CdS0.4375Se0.5625/Cd0.0625Mg0.9375Se0.9375Te0.0625 on Hg0.6875Zn0.3125Se(001) by HSE06 + SOC -> band offset CBM(Cd0.0625Mg0.9375Se0.9375Te0.0625) − CBM(CdS0.4375Se0.5625) 1.09 eV, band offset VBM(CdS0.4375Se0.5625) − VBM(Cd0.0625Mg0.9375Se0.9375Te0.0625) 0.337 eV, calculated energy gap of CdS0.4375Se0.5625 1.64 eV, calculated energy gap of Cd0.0625Mg0.9375Se0.9375Te0.0625 3.07 eV
CdS/Zn0.75Cd0.25S0.5Te0.5 heterojunction on a (110) InP substrate by HSE06 + SOC -> band offset CBM(Zn0.75Cd0.25S0.5Te0.5) − CBM(CdS) 0.677 eV, band offset VBM(CdS) − VBM(Zn0.75Cd0.25S0.5Te0.5) -0.952 eV, calculated energy gap of CdS 2.09 eV, calculated energy gap of Zn0.75Cd0.25S0.5Te0.5 1.81 eV
Zn0.5Cd0.5Se/Zn0.25Cd0.3125Mg0.4375Se on InP(001) by HSE06 + SOC -> band offset CBM(Zn0.25Cd0.3125Mg0.4375Se) − CBM(Zn0.5Cd0.5Se) 0.343 eV, band offset VBM(Zn0.5Cd0.5Se) − VBM(Zn0.25Cd0.3125Mg0.4375Se) 0.312 eV, calculated energy gap of Zn0.5Cd0.5Se 1.75 eV, calculated energy gap of Zn0.25Cd0.3125Mg0.4375Se 2.41 eV
ZnSe/ZnS heterojunction on a (110) ZnS0.5Se0.5 substrate by HSE06 + SOC -> band offset CBM(ZnS) − CBM(ZnSe) -0.0290 eV, band offset VBM(ZnSe) − VBM(ZnS) 0.749 eV, calculated energy gap of ZnSe 2.33 eV, calculated energy gap of ZnS 3.05 eV
InAs0.9375P0.0625/InP heterojunction on a (110) GaP0.25Sb0.75 substrate by HSE06 + SOC -> band offset CBM(InP) − CBM(InAs0.9375P0.0625) 0.322 eV, band offset VBM(InAs0.9375P0.0625) − VBM(InP) 0.513 eV, calculated energy gap of InAs0.9375P0.0625 0.418 eV, calculated energy gap of InP 1.25 eV
β-Al0.75Ga1.25O3/β-Al1.25Ga0.75O3 heterojunction on a (001) β-Al0.75Ga1.25O3 substrate by a dielectric-dependent hybrid + SOC -> band offset CBM(β-Al1.25Ga0.75O3) − CBM(β-Al0.75Ga1.25O3) 0.481 eV, calculated energy gap of β-Al0.75Ga1.25O3 5.94 eV, calculated energy gap of β-Al1.25Ga0.75O3 6.57 eV
In0.5Ga0.5P/In0.375Al0.625As0.875P0.125 on GaAs(001) by HSE06 + SOC -> band offset CBM(In0.375Al0.625As0.875P0.125) − CBM(In0.5Ga0.5P) 0.0371 eV, band offset VBM(In0.5Ga0.5P) − VBM(In0.375Al0.625As0.875P0.125) -0.217 eV, calculated energy gap of In0.5Ga0.5P 1.94 eV, calculated energy gap of In0.375Al0.625As0.875P0.125 1.76 eV
BaTiO3/KNb0.5Sb0.5O3 heterojunction on a (001) KNb0.5Sb0.5O3 substrate by a dielectric-dependent hybrid + SOC (remark: this method failed a lab check: barrier for electrons) -> band offset CBM(KNb0.5Sb0.5O3) − CBM(BaTiO3) 0.710 eV
InP/InAs0.3125P0.6875 on InP(001) by HSE06 + SOC -> band offset CBM(InAs0.3125P0.6875) − CBM(InP) -0.148 eV, band offset VBM(InP) − VBM(InAs0.3125P0.6875) -0.216 eV, calculated energy gap of InP 1.38 eV, calculated energy gap of InAs0.3125P0.6875 1.02 eV
Ge/In0.4375Ga0.5625P heterojunction on a (110) Zn0.5625Cd0.4375S substrate by HSE06 + SOC (remark: this method failed a lab check: barrier for electrons) -> band offset CBM(In0.4375Ga0.5625P) − CBM(Ge) 0.369 eV
In0.5Al0.5As/AlAs on In0.0625Ga0.9375As(001) by HSE06 + SOC -> band offset CBM(AlAs) − CBM(In0.5Al0.5As) 0.0358 eV, band offset VBM(In0.5Al0.5As) − VBM(AlAs) 0.420 eV, calculated energy gap of In0.5Al0.5As 1.52 eV, calculated energy gap of AlAs 1.97 eV
GaSb/In0.125Al0.6875Ga0.1875As0.0625Sb0.9375 on GaSb(001) by HSE06 + SOC -> band offset CBM(In0.125Al0.6875Ga0.1875As0.0625Sb0.9375) − CBM(GaSb) 0.456 eV, band offset VBM(GaSb) − VBM(In0.125Al0.6875Ga0.1875As0.0625Sb0.9375) 0.289 eV, calculated energy gap of GaSb 0.589 eV, calculated energy gap of In0.125Al0.6875Ga0.1875As0.0625Sb0.9375 1.33 eV
Zn0.4375Cd0.5625Se/Cd0.6875Mg0.3125S heterojunction on a (001) Zn0.5Cd0.5Se substrate by HSE06 + SOC -> band offset CBM(Cd0.6875Mg0.3125S) − CBM(Zn0.4375Cd0.5625Se) 0.220 eV, band offset VBM(Zn0.4375Cd0.5625Se) − VBM(Cd0.6875Mg0.3125S) 0.732 eV, calculated energy gap of Zn0.4375Cd0.5625Se 1.68 eV, calculated energy gap of Cd0.6875Mg0.3125S 2.64 eV
In0.875Al0.125As/AlAs0.3125Sb0.6875 on GaSb(001) by HSE06 + SOC -> band offset CBM(AlAs0.3125Sb0.6875) − CBM(In0.875Al0.125As) 1.04 eV, band offset VBM(In0.875Al0.125As) − VBM(AlAs0.3125Sb0.6875) -0.123 eV, calculated energy gap of In0.875Al0.125As 0.448 eV, calculated energy gap of AlAs0.3125Sb0.6875 1.37 eV
β-In0.25Ga1.75O3/β-In0.5Ga1.5O3 heterojunction on a (010) β-In0.25Ga1.75O3 substrate by a dielectric-dependent hybrid + SOC -> band offset CBM(β-In0.5Ga1.5O3) − CBM(β-In0.25Ga1.75O3) -0.231 eV, calculated energy gap of β-In0.25Ga1.75O3 4.75 eV, calculated energy gap of β-In0.5Ga1.5O3 4.45 eV
KNbO3/LaAl0.25Sc0.75O3 on SrTiO3(001) by a dielectric-dependent hybrid + SOC (remark: this method failed a lab check: barrier for electrons) -> band offset CBM(LaAl0.25Sc0.75O3) − CBM(KNbO3) 3.43 eV
KNb0.5Sb0.5O3/PbHf0.75Ti0.25O3 heterojunction on a (001) KNbO3 substrate by a dielectric-dependent hybrid + SOC (remark: this method failed a lab check: barrier for electrons) -> band offset CBM(PbHf0.75Ti0.25O3) − CBM(KNb0.5Sb0.5O3) -0.178 eV
ZnS0.3125Te0.6875/ZnTe on InP(001) by HSE06 + SOC -> band offset CBM(ZnTe) − CBM(ZnS0.3125Te0.6875) 0.575 eV, band offset VBM(ZnS0.3125Te0.6875) − VBM(ZnTe) -0.306 eV, calculated energy gap of ZnS0.3125Te0.6875 1.75 eV, calculated energy gap of ZnTe 2.02 eV
GaAs0.25P0.75/AlAs0.6875P0.3125 heterojunction on a (110) GaAs substrate by HSE06 + SOC -> band offset CBM(AlAs0.6875P0.3125) − CBM(GaAs0.25P0.75) -0.159 eV, band offset VBM(GaAs0.25P0.75) − VBM(AlAs0.6875P0.3125) 0.438 eV, calculated energy gap of GaAs0.25P0.75 1.70 eV, calculated energy gap of AlAs0.6875P0.3125 1.98 eV
AlAs/In0.5625Al0.1875Ga0.25As heterojunction on a (001) AlAs0.8125Sb0.1875 substrate by HSE06 + SOC -> band offset CBM(In0.5625Al0.1875Ga0.25As) − CBM(AlAs) -0.419 eV, band offset VBM(AlAs) − VBM(In0.5625Al0.1875Ga0.25As) -0.499 eV, calculated energy gap of AlAs 1.84 eV, calculated energy gap of In0.5625Al0.1875Ga0.25As 0.927 eV
Al0.875Ga0.125P0.6875Sb0.3125/GaAs0.0625P0.9375 heterojunction on a (001) AlAs0.4375P0.5625 substrate by HSE06 + SOC -> band offset CBM(GaAs0.0625P0.9375) − CBM(Al0.875Ga0.125P0.6875Sb0.3125) 0.283 eV, band offset VBM(Al0.875Ga0.125P0.6875Sb0.3125) − VBM(GaAs0.0625P0.9375) 0.408 eV, calculated energy gap of Al0.875Ga0.125P0.6875Sb0.3125 1.21 eV, calculated energy gap of GaAs0.0625P0.9375 1.90 eV
In0.9375Al0.0625As0.875Sb0.125/Al0.5Ga0.5Sb heterojunction on a (001) GaSb substrate by HSE06 + SOC -> band offset CBM(Al0.5Ga0.5Sb) − CBM(In0.9375Al0.0625As0.875Sb0.125) 1.20 eV, band offset VBM(In0.9375Al0.0625As0.875Sb0.125) − VBM(Al0.5Ga0.5Sb) -0.269 eV, calculated energy gap of In0.9375Al0.0625As0.875Sb0.125 0.250 eV, calculated energy gap of Al0.5Ga0.5Sb 1.18 eV
Al0.75Ga0.25As0.625Sb0.375/In0.4375Ga0.5625As0.625Sb0.375 heterojunction on a (001) InP substrate by HSE06 + SOC -> band offset CBM(In0.4375Ga0.5625As0.625Sb0.375) − CBM(Al0.75Ga0.25As0.625Sb0.375) -0.710 eV, band offset VBM(Al0.75Ga0.25As0.625Sb0.375) − VBM(In0.4375Ga0.5625As0.625Sb0.375) -0.414 eV, calculated energy gap of Al0.75Ga0.25As0.625Sb0.375 1.53 eV, calculated energy gap of In0.4375Ga0.5625As0.625Sb0.375 0.404 eV
GaAs0.6875P0.3125/MgS heterojunction on a (110) GaAs substrate by HSE06 + SOC (remark: this method failed a lab check: barrier for electrons) -> band offset CBM(MgS) − CBM(GaAs0.6875P0.3125) 0.451 eV
Cd0.3125Mg0.6875Te/Cd0.3125Mg0.6875S0.1875Te0.8125 heterojunction on a (001) Cd0.3125Mg0.6875S0.1875Te0.8125 substrate by HSE06 + SOC -> band offset CBM(Cd0.3125Mg0.6875S0.1875Te0.8125) − CBM(Cd0.3125Mg0.6875Te) -0.246 eV, band offset VBM(Cd0.3125Mg0.6875Te) − VBM(Cd0.3125Mg0.6875S0.1875Te0.8125) 0.114 eV, calculated energy gap of Cd0.3125Mg0.6875Te 2.36 eV, calculated energy gap of Cd0.3125Mg0.6875S0.1875Te0.8125 2.22 eV
In0.25Al0.75P0.9375Sb0.0625/Al0.625Ga0.375As0.75P0.25 on GaAs(001) by HSE06 + SOC -> band offset CBM(Al0.625Ga0.375As0.75P0.25) − CBM(In0.25Al0.75P0.9375Sb0.0625) 0.237 eV, band offset VBM(In0.25Al0.75P0.9375Sb0.0625) − VBM(Al0.625Ga0.375As0.75P0.25) -0.179 eV, calculated energy gap of In0.25Al0.75P0.9375Sb0.0625 1.86 eV, calculated energy gap of Al0.625Ga0.375As0.75P0.25 1.91 eV
Zn0.4375Cd0.5625Se/Zn0.6875Cd0.3125Se heterojunction on a (001) InP substrate by HSE06 + SOC -> band offset CBM(Zn0.6875Cd0.3125Se) − CBM(Zn0.4375Cd0.5625Se) 0.191 eV, band offset VBM(Zn0.4375Cd0.5625Se) − VBM(Zn0.6875Cd0.3125Se) -0.0528 eV, calculated energy gap of Zn0.4375Cd0.5625Se 1.68 eV, calculated energy gap of Zn0.6875Cd0.3125Se 1.82 eV
In0.5Ga0.5As/In0.5Al0.5As heterojunction on a (001) InP substrate by HSE06 + SOC -> band offset CBM(In0.5Al0.5As) − CBM(In0.5Ga0.5As) 0.501 eV, band offset VBM(In0.5Ga0.5As) − VBM(In0.5Al0.5As) 0.276 eV, calculated energy gap of In0.5Ga0.5As 0.652 eV, calculated energy gap of In0.5Al0.5As 1.43 eV
Zn0.4375Cd0.5625Se/Cd0.25Mg0.75S0.625Se0.375 heterojunction on a (001) Zn0.375Cd0.625Se substrate by HSE06 + SOC -> band offset CBM(Cd0.25Mg0.75S0.625Se0.375) − CBM(Zn0.4375Cd0.5625Se) 0.721 eV, band offset VBM(Zn0.4375Cd0.5625Se) − VBM(Cd0.25Mg0.75S0.625Se0.375) 0.722 eV, calculated energy gap of Zn0.4375Cd0.5625Se 1.67 eV, calculated energy gap of Cd0.25Mg0.75S0.625Se0.375 3.11 eV
β-Al0.5Ga1.5O3/β-Al0.75Ga1.25O3 on β-Al0.5Ga1.5O3(−201) by a dielectric-dependent hybrid + SOC -> band offset CBM(β-Al0.75Ga1.25O3) − CBM(β-Al0.5Ga1.5O3) 0.244 eV, calculated energy gap of β-Al0.5Ga1.5O3 5.55 eV, calculated energy gap of β-Al0.75Ga1.25O3 5.89 eV
Si0.8125Ge0.1875/Si0.53125Ge0.46875 heterojunction on a (001) Si0.5Ge0.5 substrate by HSE06 + SOC -> band offset CBM(Si0.53125Ge0.46875) − CBM(Si0.8125Ge0.1875) 0.262 eV, band offset VBM(Si0.8125Ge0.1875) − VBM(Si0.53125Ge0.46875) -0.156 eV, calculated energy gap of Si0.8125Ge0.1875 0.849 eV, calculated energy gap of Si0.53125Ge0.46875 0.955 eV
In0.1875Al0.8125As/In0.5Ga0.5As on InP(001) by HSE06 + SOC -> band offset CBM(In0.5Ga0.5As) − CBM(In0.1875Al0.8125As) -0.742 eV, band offset VBM(In0.1875Al0.8125As) − VBM(In0.5Ga0.5As) -0.359 eV, calculated energy gap of In0.1875Al0.8125As 1.75 eV, calculated energy gap of In0.5Ga0.5As 0.652 eV